Simulation summary

PBEsol run on IrIn2 (space group Fm-3m), (110) surface, 8.9 Å film finished: E_surf = 1.11 J/m^2
r2SCAN run on FeGeOS (space group P212121), (010) surface, 7.2 Å film (remark: doubtful: it includes the strain energy of another functional's geometry) finished: E_surf = 0.38 J/m^2
r2SCAN run on Al2Ga3PAs4 (space group #8), (0 1 0) slab, 8.0 Å film finished: E_surf = 0.80 J/m^2
PET-OMat-S (machine-learned potential) run on Ti2Se3 (space group P21/m), (010) surface, 3.5 Å film finished: E_surf = 0.37 J/m^2